compound, case, method, remark, enthalpy of reaction at 298 K [eV]
reaction MoF5(g) + 17/8 Si2H6(g) → MoSi2(s) + 1/4 SiF4(g) + 2 SiF2(g) + 51/8 H2(g), -, ωB97M-V with measured sublimation enthalpies and rev-vdW-DF2's formation energy of the solid, this method missed its lab check, -6.48
the reaction Rh(hfac)(CO)2(g) + 5/2 H2(g) + 5 O2(g) → Rh(s) + 7 CO2(g) + 6 HF(g), hfac: hexafluoroacetylacetonate, ωB97M(2) with measured sublimation enthalpies, the same calculation in ωB97M-V missed its lab check, -25.51
reaction Co(acac)2(g) + CH3CH2OH(g) → Co(s) + CH3CHO(g) + 4 C2H4(g) + 2 CO2(g), acac: acetylacetonate, ωB97M(2) with measured sublimation enthalpies, the same calculation in ωB97M-V missed its lab check, 2.79
the reaction Ni(dmap)2(g) + 2 SiH4(g) → Ni(s) + 2 SiH3OCH(CH2N(CH3)2)(CH3)(g) + H2(g), dmap: 1-dimethylamino-2-propoxide, ωB97M(2) with measured sublimation enthalpies, the same calculation in ωB97M-V missed its lab check, -1.39